First-principles data

Sc3In3AlN7 (R3m, no. 160) by DFT-r2SCAN → lattice constant a 3.197 Å, lattice constant c 54.46 Å, density 6.245 g/cm³, mean distance to the nearest neighbour 2.231 Å
NaLi3HfS4 (P-43m) by DFT-PBEsol → mean electron effective mass 1.03 electron masses
La3GeS2 (P-3m1) by r²SCAN+D3(BJ)-ATM+SOC → density of states within about 0.2 eV of the Fermi level 0.383 states/eV per atom
AlVO4 (Cmcm) by DFT-r2SCAN → hole mass (harmonic mean over directions) 1.923 m_e
NaMgBN2 (I-4m2, no. 119), [001] axis strained uniaxially by -0.75% by DFT-r2SCAN → calculated smallest direct gap 3.147 eV
Li2GeSe2Te (Imm2, no. 44), +3% biaxial (001) strain at constant perpendicular cell length by DFT-r2SCAN (remark: without LO-TO splitting) → highest zone-center phonon frequency 326 cm⁻¹
Rb2TeS2 (Cmc2_1, no. 36) by r²SCAN+D4 → hole mass (harmonic mean over directions) 1.571 m_e
TlInS (Cmcm, no. 63) by vdW-DF3-opt1 (remark: doubtful: it includes the strain energy of another functional's geometry) → formation energy -0.40 eV per atom
BaSr3Ni4Si4 (I4mm), +1.5% biaxial strain in the (100) plane by PET-OMAD-S (machine-learned potential) (remark: without LO-TO splitting) → highest zone-center phonon frequency 358 cm⁻¹
Heusler TiRu2Al (Fm-3m) by DFT-r2SCAN → electron-phonon coupling constant λ 0.519, electrons' mean free path at 300 K 3.937 nm
Ag2InGaSe4 (I-42m, no. 121) by PET-OMat-S (machine-learned potential) → lowest optical phonon at the zone centre (negative if imaginary) 36.08 cm⁻¹, mean lattice thermal conductivity at 300 K 1.449 W/(m K), lattice thermal conductivity across the c axis at 300 K 1.534 W/(m K), lattice thermal conductivity along the c axis at 300 K 1.280 W/(m K), mean lattice thermal conductivity at 300 K with a single isotope of each element 1.456 W/(m K)
V4PdZn (P4/mmm), on the lattice of V4NiZn by DFT-r2SCAN → density of states within about 0.2 eV of the Fermi level 0.896 states/eV per atom
CsKRb2Mg4Bi4 (I4mm) by r²SCAN+D3(BJ)-ATM+SOC → hole mass (harmonic mean over directions) 0.333 m_e
Zr6AgIn (Pm-3, no. 200) by TM → volume 21.5 Å³ per atom
Ac4AsPH4Br2 (C2/m) by r²SCAN+D3(BJ)-ATM → mean electronic relative permittivity 6.628, long-wavelength refractive index (mean over directions) 2.575
Hf2Si (I4/mcm), -2% uniaxial strain along [110] by AM05 → density of states within about 0.2 eV of the Fermi level 0.430 states/eV per atom, energy relative to the unstrained cell 5.647 meV/atom, uniaxial stress, positive in tension -5.031 GPa
InGa2AlSb4 (P-42m, no. 111), +2% biaxial (001) strain at constant perpendicular cell length by DFT-HSE06 → calculated band gap 0.44 eV
Sr2PtCu3 (R-3m, no. 166) by DFT-PBEsol → formation energy -0.22 eV per atom
Sn2S3Te (Pm, no. 6) by rev-vdW-DF2 → volume 26.4 Å³ per atom
VFe2ScN (P4/mmm) by DFT-HSE06 → density of states within about 0.4 eV of the Fermi level 0.377 states/eV per atom, spin polarisation near the Fermi level -26.38 %, largest spin moment on one atom 2.748 μB
AgHg2InSe4 (I-42m) by DFT-PBEsol → shear modulus (Hill average) 14.33 GPa, Young's modulus (Hill average) 39.42 GPa, elastic constant C11 63.61 GPa, elastic constant C12 47.69 GPa, elastic constant C13 47.48 GPa, elastic constant C33 62.69 GPa
Mg2PdO4 (Cmmm, no. 65) by vdW-DF3-opt2 → hole mass (harmonic mean over directions) 1.921 m_e
CsAsF6 (R-3m, no. 166) by DFT-r2SCAN → volume 17.4 Å³ per atom
Fr2K2OBr2 (I4/mmm, no. 139) by DFT-HSE06 → calculated band gap 2.20 eV
GaAl2InPAs3 (Pm, no. 6) by DFT (LDA) → energy of mixing from GaAl3PAs3 and GaIn3PAs3 in the Pmm2 structure 4.807 meV/atom
CaY2InS (P4/mmm, no. 123) by DFT-r2SCAN → density of states within about 0.2 eV of the Fermi level 0.432 states/eV per atom, shear modulus (Hill average) 37.94 GPa, Young's modulus (Hill average) 93.66 GPa, elastic constant C11 158.9 GPa, elastic constant C12 18.01 GPa, elastic constant C13 11.85 GPa
Ba2RhNbO6 (Fm-3m, no. 225) by PET-MAD-S 1.6 (machine-learned potential) → mean lattice thermal conductivity at 300 K 9.765 W/(m K), mean lattice thermal conductivity at 300 K with a single isotope of each element 9.806 W/(m K)
VNb2C2 (R-3m, no. 166) by DFT-PBEsol → resistivity times mean free path, ρλ (in the basal plane) 13.15 10⁻¹⁶ Ω m², resistivity times mean free path, ρλ (along c) 11.15 10⁻¹⁶ Ω m², Poisson's ratio (Hill average) 0.265, longitudinal speed of sound in a polycrystal 7.710 km/s, transverse speed of sound in a polycrystal 4.363 km/s, elastic Debye temperature 635.2 K
Hf2S (P6_3/mmc, no. 194), +2.4% isotropic strain within the (10-10) plane by DFT-r2SCAN → lowest optical phonon at the zone centre (negative if imaginary) 71.51 cm⁻¹
LaAuZnGa2 (I-4m2) by DFT-HSE06 → density of states within about 0.2 eV of the Fermi level 0.295 states/eV per atom
Sc2TiCu3 (Cmmm) by rev-vdW-DF2 → density of states within about 0.2 eV of the Fermi level 1.076 states/eV per atom, spin polarisation near the Fermi level 28.00 %, largest spin moment on one atom 0.550 μB
HgBeZn2S4 (R3m) by DFT-HSE06 → mean electron effective mass 0.22 electron masses